Calculated properties

- Mn$_{2}$Bi$_{3}$ [R-3c], (0001) surface plane, 8.7 Å thin film: HSE12 density of states within about 0.2 eV of the Fermi energy 0.421 states/eV per atom, spin polarization ratio near the Fermi energy -2.11 %, maximum spin magnetic moment on a single atom 4.662 Bohr magnetons
- YPd$_{7}$Si$_{2}$ [I4/mmm], (100) surface plane, 8.0 Å thin film: r2SCAN+D3(BJ) density of states within about 0.2 eV of the Fermi energy 0.417 states/eV per atom
- Nb$_{2}$WSi$_{2}$ [P4/mbm], (100) surface plane, 13.1 Å thin film: r2SCAN density of states within about 0.2 eV of the Fermi energy 0.446 states/eV per atom
- Sc$_{4}$Bi$_{2}$O [I4/mmm], (100) surface plane, 6.4 Å thin film: HISS density of states within about 0.2 eV of the Fermi energy 0.812 states/eV per atom
- UCu$_{2}$Si$_{2}$ [I4/mmm], (100) surface plane, 7.8 Å thin film: PBEsol (remark: doubtful) density of states within about 0.2 eV of the Fermi energy 1.560 states/eV per atom, spin polarization ratio near the Fermi energy 63.94 %
- Rh$_{2}$CoSn [I4/mmm]: WC density of states within about 0.2 eV of the Fermi energy 1.013 states/eV per atom, Fermi-surface average of v$_{F}$ 2.661 10⁵ m/s, spin polarization ratio near the Fermi energy -48.14 %, maximum spin magnetic moment on a single atom 1.715 Bohr magnetons
- BaZn$_{2}$AlGe [I4mm]: LDA density of states within about 0.2 eV of the Fermi energy 0.323 states/eV per atom
- Sc$_{3}$ZnAl$_{2}$ [P4/mmm], (110) surface plane, 9.3 Å thin film: r2SCAN+rVV10 density of states within about 0.2 eV of the Fermi energy 0.613 states/eV per atom
- Sc$_{2}$SiTe [R-3m], (10-10) surface plane, 3.4 Å thin film: r2SCAN density of states within about 0.2 eV of the Fermi energy 0.493 states/eV per atom
- SrRhAuGa2 [P4/nmm], (110) surface, 6.5 Å film: rev-vdW-DF2 density of states within about 0.2 eV of the Fermi energy 0.544 states/eV per atom
- Zr2IrP [P21/m], (010) surface, 5.7 Å film: HSE06 density of states within about 0.2 eV of the Fermi energy 0.602 states/eV per atom
- Sr$_{2}$PtSn$_{6}$ [P-3m1], (10-10) surface plane, 11.6 Å thin film: LDA (remark: doubtful) density of states within about 0.2 eV of the Fermi energy 0.417 states/eV per atom